Computed values

Compound, Space group, Method, Remark, Formation energy [eV per atom]
Ru₄GaGe₃, "R3, rhombohedral", SevenNet-l3i5 (machine-learned potential), -, -0.30
Zr₄RuSi₄, "C2/m, monoclinic", DFT-HSE06, doubtful: it includes the strain energy of another functional's geometry, -1.05
Sn₃P₂Se₆, "P3̄, trigonal", DFT-HSE06, doubtful: it includes the strain energy of another functional's geometry, -0.20
ordered Si₀.₅Sn₀.₅, "P6₃/mmc, hexagonal", DFT-r2SCAN, -, 0.49
Ga₄Al₃N₃Sb₄, "R3m, rhombohedral", DFT-r2SCAN, -, 0.02
Cr7Ir, P4/mmm, DFT-PBEsol, doubtful, 0.03
Mg₂AsN₃, "Cmc2₁, orthorhombic", MACE-MPA-0 (machine-learned potential), -, -0.51
BaSrScRuO₆, "F4̄3m, cubic", DFT-r2SCAN, not the ground state, -2.76